Simulation summary

With r2SCAN+rVV10, we obtain for a parallel bilayer of GaSe-type AlSe on PtSe2 with its upper layer shifted 5/6 of the cell's long diagonal from AbC CaaC stacking (stacking written bottom first, anion sites capitalized, strained to a common cell, AbC AbbA stacking sits at 1/3) (remark: not checked against measurements) an energy relative to AbC AbbA stacking of 41.46 meV per unit cell, a van der Waals gap (distance between facing atomic planes) of 3.619 Å and a dipole potential step (upper vacuum relative to lower vacuum) of 123.5 mV. Calculations on the reaction N2H4(g) → N2H3* + H* (dissociative adsorption; N2H3 goes to the Ga atom and H to the N atom) at two top atoms that face each other across a trough (bare Ga and bare N) on adsorbate-free GaN(101̄0) (periodic surface cell, 1.32 nm²) with RPBE//r2SCAN+rVV10 (remark: r2SCAN+rVV10 missed its lab check on barriers) yield an activation energy from the adsorbed state of 0.13 eV, an ETS relative to separated reactants of -1.09 eV and a reverse activation barrier Ea(rev) of 0.58 eV. Calculations on the reaction H* + H* → H2(g) (recombinative desorption) at facing atoms of two dimer rows (Ge-H and Ge-H) on H-covered Ge(001)-2×1 (2.56 nm² cell) with transition-state theory on rev-vdW-DF2//r2SCAN+rVV10 (remark: r2SCAN+rVV10 missed its lab check on barriers) yield a log10 k (k in s⁻¹) at 300 °C of -0.5, a log10 k (k in s⁻¹) at 400 °C of 1.6 and a log10 k (k in s⁻¹) at 500 °C of 3.2. Calculations on a single platinum adatom at a close-packed step of Ta(110) with DFT-PBEsol yield a first-neighbor distance to Ta at the foot of the step of 2.50 Å, a q_Bader at the step foot of -1.17 e and an unsigned Hirshfeld atomic spin moment at the foot of the step of 0.00 Bohr magnetons. With r2SCAN ΔSCF, we obtain for an O atom (neighbours Ga at 1.87 Å (which has 4 O), Ga at 1.88 Å (4 O), Zn at 2.06 Å (4 O), In at 2.35 Å (6 O); 3.94 Å from the defect) at an O vacancy holding one H (charge +1; as H on metal; the missing O was bonded to 1 In and 2 Ga; nearest metals Ga at 1.7 Å, Ga at 2.2 Å, In at 2.3 Å, In at 3.0 Å and Zn at 3.4 Å) in amorphous phase of In-Ga-Zn-O with 2:1:1 cation stoichiometry (remark: not checked against measurements; a learned potential made the glass; without the cell's charged background, about 0.2 eV higher per unit of positive charge) an O 1s core-level shift (CLS) from the mean O binding energy in the pristine film of 0.56 eV. Calculations on H₃O⁺-driven hydrolytic Si–O bond breaking in aqueous solution for Si(CH₂NH₂)(OH)₂–OSiH₃, a cluster model of a low-k film or silane monolayer (associative pathway, 3 additional explicit waters, etchant concentration 1 mol/L) with ωB97M-V/SMD//B3LYP-D4 (remark: this method missed its lab check; in ωB97M-V/SMD it lies below a neighboring minimum, so is no barrier from that side) yield a relative Gibbs free energy of TS1 (Si-O bond forming and 2 H transfers, 25 °C, separated reactants set to zero) of 24.8 kJ mol⁻¹ and a ΔG‡ of the second TS (Si–O scission with H transfer, 25 °C) measured from the separated reactants of 27.0 kJ mol⁻¹. Calculations on atomic H adsorbed on Al-terminated RuAl(100) precovered with 22.3 O per nm² (1.07 nm² cell) with RPBE//rev-vdW-DF2 (remark: the same calculation in rev-vdW-DF2 missed its lab check on clean surfaces; the surface itself rearranges; may include a further rebuilding of the surface; the clean surface was searched harder than the layer) yield a weakening of adsorption relative to the clean surface (positive if weaker) of 0.35 eV. With ωB97X-D3(BJ), we obtain for an intermediate of the gas-phase ligand exchange MoI4 + BCl3 → MoClI3 + BCl2I (triplet, with both the old and the new bonds) a d(B–I) for the bond formed by the reaction of 2.42 Å and a MBO of the B–I bond that forms in the reaction of 0.62. With r2SCAN+rVV10, we obtain for a W atom (in Cl2H2O2W; bonded to 2 O and 2 Cl, and to 2 O of the surface) of the adsorbed product of the step O-WCl3(OH)* + H2O → O-WCl2(OH)2* + HCl (earlier: WCl5 binds at O-H and loses Cl as HCl, then H2O replaces the grafted group's Cl with OH, releasing HCl) on hydroxylated α-cristobalite SiO₂(101) (single silanols, 4.9 OH/nm²) (θ = 0.61 nm⁻²) (remark: the product may have lower forms) a perpendicular height above the outermost heavy atom of the adsorbate-free substrate of 1.2 Å. With rev-vdW-DF2//r2SCAN+rVV10, we obtain for the reaction O-SiH2(NEt2)* + H2O → O-SiH2(OH)* + HNEt2 (co-reactant's ligand exchange; following O-H* + SiH2(NEt2)2 → O-SiH2(NEt2)* + HNEt2; the grafted Si is bonded to one O of the surface) on hydroxylated α-Al₂O₃(0001) (15.3 bridging OH nm⁻²) (slab area 1.37 nm² per cell) (remark: r2SCAN+rVV10 missed its lab check on barriers; a higher saddle may lie on the way) an activation energy from the adsorbed state of 1.75 eV, a TS energy relative to isolated reactants of 1.11 eV and a reverse barrier from the adsorbed products of 1.96 eV. With G0W0@ωB97X-D3(BJ)//ωB97X-D3(BJ), we obtain for gaseous SeH(NEt2) (name: (diethylamido)hydridoselenium) a binding energy of occupied level 7 counted down from the HOMO, degenerate levels counted once of 13.4 eV, a binding energy of occupied level 8 counted down from the HOMO, degenerate levels counted once of 14.2 eV, a binding energy of occupied level 9 counted down from the HOMO, degenerate levels counted once of 14.9 eV, a binding energy of occupied level 10 counted down from the HOMO, degenerate levels counted once of 15.3 eV, a binding energy of occupied level 11 counted down from the HOMO, degenerate levels counted once of 16.1 eV and a binding energy of occupied level 12 counted down from the HOMO, degenerate levels counted once of 16.3 eV. Calculations on the band of the O-H stretch of OH bonded to Si (8 modes per cell) at the reacting site before the step O-H* + HfCl4 → O-HfCl3* + HCl on Si(111), with one OH on each top Si atom (1.2 nm² cell) with DFT-PBEsol (remark: not checked against measurements; an idealized termination; rough, from few k-points) yield an in-plane infrared intensity Ix + Iy per cell of 500 km/mol. Calculations on a Zr dopant on a La site adjacent to a H interstitial in A-type lanthanum oxide (charge +1, spin 1/2, about C1 symmetry, nucleus: La with 7 O at 2.33 to 2.87 Å and 1 H at 2.69 Å, 2.69 Å from the atom with the most spin) with DFT-HSE06 (remark: hardly checked against measurements for such a metal; this charge is never the stable one; the isotropic part lacks core polarization) yield an eigenvalue of the ¹³⁹La hyperfine interaction tensor with the smallest absolute value of 24.9 MHz, a lanthanum-139 principal hyperfine constant A2 (second largest in magnitude) of 25.5 MHz and an eigenvalue of the ¹³⁹La hyperfine interaction tensor with the largest absolute value of 46.1 MHz. With G0W0@ωB97X-D3(BJ)//ωB97X-D3(BJ), we obtain for gaseous InMe2(CH2Ph) (name: (benzyl)dimethylindium) (remark: not checked against measurements) a binding energy of occupied level 8 counted down from the HOMO, degenerate levels counted once of 13.5 eV, a binding energy of occupied level 9 counted down from the HOMO, degenerate levels counted once of 13.7 eV, a binding energy of occupied level 10 counted down from the HOMO, degenerate levels counted once of 14.3 eV, a binding energy of occupied level 11 counted down from the HOMO, degenerate levels counted once of 15.3 eV, a binding energy of occupied level 12 counted down from the HOMO, degenerate levels counted once of 16.8 eV and a binding energy of occupied level 13 counted down from the HOMO, degenerate levels counted once of 18.8 eV. With DFT-HSE06, we obtain for an N atom (bonded to 1 H at 1.01 Å and 2 Si at 1.69 to 1.73 Å; 3.2 Å from the defect's centre; 5.0 Å into the amorphous Si3N4 from the other interface) at an N vacancy (charge 0; spin moment 1 μB; 4.2 Å into the amorphous Si3N4 from the interface) in a stack of Si3N4 on Si(111) (remark: one small model of the interface; atoms move off their sites) a q_IAO(N) in the ground state of -1.02 e. With r2SCAN on HSE06 geometries, we obtain for a Ge dopant on an Y site adjacent to the O self-interstitial in cubic yttrium oxide in Ia3̄, cubic (charge +2, spin 1/2, on the Y site with 6 O at a mean 2.28 Å, about C1 symmetry, nucleus: Ge with 5 O at 1.80 to 1.97 Å, part of the defect, 3.09 Å from the atom with the most spin) (remark: the isotropic part lacks core polarization) an isotropic ⁷³Ge hyperfine constant of 1.83 MHz and a ⁷³Ge axial hyperfine parameter b (defined by A∥ = a + 2b) of -0.08 MHz. With rev-vdW-DF2 on r2SCAN+rVV10 geometries, we obtain for the reaction Zn-O + H2 → Zn-H + H-O of one molecule with one Zn-O bond in amorphous Zn2SiO4 (at one 1.87 Å bond picked as typical, with the attacked Zn bonded to 4 O, and the leaving O to 1 Si and 2 Zn at angles of 111° and 127° to the bond) (remark: barely checked against measurements; a learned potential made the glass; probably about 0.2 eV too low, to judge by coupled cluster on molecules; the search is unsure in glasses with a metal; reducing the cations instead may be far more favourable) an ETS (vs. free gas + empty glass) of 1.69 eV and an activation energy Ea from the lowest-energy pre-reaction state at the bond of 1.69 eV. With a mean-field microkinetic model on RPBE//rev-vdW-DF2 (worse than guessing on published processes), we obtain for thermal ALD of Pt on Pt(111) from Pt(CH2CHCH2)2, then O3, then H2 (doses: 10 Pa for 2 s then 100 Pa for 10 s then 100 Pa for 10 s, with 5 s purges) (remark: this model missed its lab check; the precursor already loosens a ligand as it lands; the model has no sink for the precursor's carbon, so any that stays limits growth; etching; that may be false, as this functional puts deposition too far uphill; etching may be this functional's error) a net growth per cycle (GPC) of Pt at 400 °C of -6.2e+06 atoms/nm². Calculations on the 12 Zn atoms in amorphous phase of In-Ga-Zn-O with 1:4:1 cation stoichiometry (melt-quench model no. 7, without defects) with DFT-r2SCAN (remark: not checked against measurements; a learned potential made the glass) yield a mean initial-state Zn 1s BE shift of the 7 atoms with 4 O nearest neighbors (vs. the overall Zn mean) of 0.16 eV and a mean initial-state Zn 1s BE shift of the 5 atoms with 5 O nearest neighbors (vs. the overall Zn mean) of -0.22 eV. Calculations on P-4m2 Si₃Ge with 1.9×10²⁰ B atoms/cm³ occupying 0.521% of the Si positions (ordered alloy, periodic array of neutral dopants, site beside 4 Si, at the undoped r2SCAN lattice, a competing form, moved to the site beside 2 Si and 2 Ge, site symmetry mm2) with DFT-r2SCAN (remark: not checked against measurements) yield an E_rel vs. the preferred configuration of -42m site symmetry of 0.13 eV, a mean bond distance between the boron atom and its first neighbours of 2.115 Å, a shortest bond length around B of 2.084 Å, a longest bond length around B of 2.146 Å and a displacement of the B atom from its ideal lattice site of 0.02 Å. With r2SCAN+rVV10, we obtain for orthorhombic phosphorus in Cmce, orthorhombic (black-phosphorus type, lattice parameters a < c < b, tensile strain along [010] with other stresses relaxed) (remark: past the first instability in r2SCAN+rVV10) a ρv² of the slowest elastic wave at 7.5% elongation of -0.4 GPa and a ρv² of the slowest elastic wave at 10% elongation of -0.9 GPa. With ωB97M-V/C-PCM//B3LYP-D4, we obtain for the reaction SiF₃(NHSiF₃) + H₃PO₄ → SiF₃(NH₂) + SiF₃(OP(O)(OH)₂) in water (in pure water, 1 M undissociated molecules, continuum solvation only) (remark: checked against only a few measurements) a ΔG of reaction (25 °C) of -31.8 kJ mol⁻¹. Calculations on an In vacancy close to the interface between Al₂O₃ and the cation-terminated (001) surface of In₀.₅Ga₀.₅As (3.3 Å into the In0.5Ga0.5As from interface 2, the lower cation-terminated (001) face of In0.5Ga0.5As against Al2O3, at a site bonded to 4 As) with DFT-HSE06 (remark: one site in one model; the defect moves or rebonds away from this site; includes a wider rearrangement of the stack; not converged with the cell's size; this method missed its lab check) yield a thermodynamic charge transition level ε(+3/-1) referenced to the In₀.₅Ga₀.₅As valence band maximum of 0.20 eV, a CTL (+3/-1) depth below the In₀.₅Ga₀.₅As CBM of 0.32 eV, a (+3/-1) charge transition level above the VBM of amorphous Al₂O₃ of 2.11 eV and an energy from the +3/-1 transition level up to the amorphous Al₂O₃ CBM of 3.32 eV. Calculations on vacancy-assisted Ir migration in cubic zirconium nitride in Fm3̄m, cubic (at a N lattice site with a paired N vacancy, rich limits bounded by the pure elements or by spontaneously forming vacancies, no competing compounds included) with optB86b-vdW on r2SCAN geometries (remark: the same calculation in r2SCAN missed its lab check; diffusion in real samples may be far faster) yield a Zr-rich activation energy for diffusion via equilibrium vacancies of 3.41 eV and a N-rich activation energy for diffusion via equilibrium vacancies of 6.23 eV.